DFT results

PBE0-D3(BJ)//ωB97X-D3(BJ) run on IrBr(CO)3 → Ir(CO)3 + Br (gas phase) (remark: not checked against measurements) finished: bond dissociation energy (BDE) at 0 K = 3.47 eV
RPBE//rev-vdW-DF2 run on BI3/Mo(111) adsorption system (remark: the same calculation in rev-vdW-DF2 missed its lab check on binding energies) finished: Gibbs free energy change on adsorption (harmonic) at 200 °C and 10 Pa = 0.25 eV, Gibbs free energy change on adsorption (harmonic) at 300 °C and 10 Pa = 0.49 eV, Gibbs free energy change on adsorption (harmonic) at 400 °C and 10 Pa = 0.72 eV
r2SCAN+rVV10 run on wurtzite AlN with Be on 16.7% of the cation sites and Hf on 16.7% of the cation sites, stress-free, one quasi-random Al32Be8Hf8N48 cell finished: mean Z*⊥(N), perpendicular to c = -2.64 e, mean BEC of N along c = -2.87 e
r2SCAN-D4//ωB97X-D3(BJ) run on gas-phase dissociative ionization e⁻ + Si(OH)(OEt)2 → Si(OEt)2⁺ + OH + 2 e⁻ (remark: not checked against measurements) finished: 0 K thermochemical threshold energy = 11.56 eV
rev-vdW-DF2//r2SCAN+rVV10 run on Pt(111) + 0.9 Br nm⁻² (terrace), etch step *PtBr + *Br → PtBr2(g) (the Pt is an adatom, and takes Br from the terrace), A = 1.07 nm² per surface cell (remark: not checked against measurements; a higher saddle may lie on the way; its electronic state is in doubt; the open-shell product is less sure) finished: highest overall barrier between any state and a later state, with the desorption step counted = 3.55 eV
transition-state theory on r2SCAN+rVV10 run on hydrogenated amorphous silicon carbon nitride (SiCN:H) with 39 at.% H (model composition Si36N22C28H54), reaction Si-N + H2 → Si-H + H-N of one molecule with one Si-N bond, single bond of length 1.79 Å chosen for a low saddle-point energy, nearest neighbours 1 N and 3 C for the attacked Si and 3 Si for the leaving N, angles to the bond at the latter 106° and 115° (remark: not checked against measurements; the glass is a bond-switching model; other bonds change too; the highest of 2 saddles; rough, as the saddle's unstable mode wasn't resolved; no tunnelling or back reaction) finished: common logarithm of the preexponential factor A in s⁻¹ (T = 900 °C, zero-point contribution included) = 7.7
r2SCAN+rVV10 run on an antiparallel bilayer of HfSe2 in AbC CbA stacking, sites lettered from the bottom, anions in capitals (remark: not checked against measurements) finished: ΔE vs. AbC AcB stacking = 67.97 meV per unit cell, vertical distance between the nearest atomic planes of adjacent layers = 3.736 Å
one-shot HSE06 on r2SCAN+rVV10 orbitals and geometries run on free-standing (001) slab of antipolar orthorhombic (Pbca) ZrO2 with 4 cation layers, hkl relative to a 10.1 Å × 5.3 Å × 5.1 Å cell, unpassivated (remark: this method missed its lab check; it may have no barrier to the lower form; only metastable; the k-mesh can miss a band edge) finished: depth of the bulk valence band maximum below the average of the two surface vacuum levels = 8.06 eV
ωB97X-D3(BJ) run on gaseous ZrCl3(dmp)⁻, doublet, anion of: trichloro(3-dimethylaminopropyl)zirconium finished: maximum Hirshfeld Nα − Nβ on one Cl atom = 0.06, Hirshfeld spin population on the 3-dimethylaminopropyl ligand = 0.08
DFT-HSE06 run on one H substituting for O in amorphous In-Ga-Zn oxide (In:Ga:Zn = 2:1:1), chemical potentials from (1/2)O2 and (1/2)H2, EF at the CB edge, mean value for 3 sites with 1 In/2 Ga coordination (remark: a learned potential made the glass; not checked against measurements) finished: E_f (q = +1) = 3.11 eV
DFT-r2SCAN run on fcc Au, point defect W_Au finished: local moment of the impurity atom = 1.7 μ_B, defect-induced change in total magnetic moment = 2.6 μ_B
r2SCAN+rVV10//rev-vdW-DF2 run on reaction CHCHCHCHCCHC* + O* → CHCCHCHCCHC* + OH* on the Ru(10-11) surface (remark: the same calculation in rev-vdW-DF2 missed its lab check) finished: activation energy relative to the separately adsorbed reactants = 1.48 eV